Calculated properties

vdW-DF run on rock salt SrTe(110) surface (Fm-3m), thickness t = 9.4 Å (remark: doubtful: it includes the strain energy of another functional's geometry) finished: surface energy = 0.7 J/m^2
PBEsol run on HfSn (P213), (001) surface, 5.6 Å film finished: surface energy = 1.2 J/m^2
r2SCAN run on monoclinic Nb5V2(100) surface (C2/m), thickness t = 13.9 Å (remark: doubtful: it includes the strain energy of another functional's geometry) finished: surface energy = 2.3 J/m^2
PBE run on trigonal AlBN2(11-20) surface (P3m1), thickness t = 7.1 Å finished: surface energy = 0.7 J/m^2
PBEsol run on θ-TaN (P-6m2), (11-20) surface, 8.8 Å film finished: surface energy = 3.5 J/m^2
PBEsol run on monoclinic RbInBr4(010) surface (P21/c), thickness t = 7.2 Å finished: surface energy = 0.0 J/m^2
PET-OMat-S (machine-learned potential) run on tetragonal IrRhNiAl3(110) surface (P4mm), thickness t = 4.2 Å finished: surface energy = 1.8 J/m^2
SevenNet-l3i5 (machine-learned potential) run on Co2GaAs (P21), (001) surface, 4.7 Å film finished: surface energy = 0.9 J/m^2
MS2 run on hexagonal MnBi(11-20) surface (P63/mmc), thickness t = 4.2 Å (remark: doubtful: it includes the strain energy of another functional's geometry) finished: surface energy = 0.8 J/m^2
PBEsol run on monoclinic MgHg2Zn3O6(100) surface (C2), thickness t = 15.2 Å finished: surface energy = 0.6 J/m^2
PBEsol run on α-MoSi2 (I4/mmm), (100) surface, 6.4 Å film finished: surface energy = 3.0 J/m^2
PBEsol run on orthorhombic GaAl2As3(010) surface (Imm2), thickness t = 12.1 Å finished: surface energy = 0.8 J/m^2
LDA run on trigonal Cu2Al3(10-10) surface (P-3m1), thickness t = 10.8 Å (remark: doubtful: it includes the strain energy of another functional's geometry) finished: surface energy = 1.7 J/m^2
r2SCAN run on InCu3O2 (R-3m), (0001) surface, 6.5 Å film finished: surface energy = 0.1 J/m^2
PBE run on CoPdSi2 (P21), (100) surface, 9.2 Å film (remark: doubtful: it includes the strain energy of another functional's geometry) finished: surface energy = 0.8 J/m^2
LDA run on theta-Al2Cu(100) surface, thickness t = 5.9 Å finished: surface energy = 1.5 J/m^2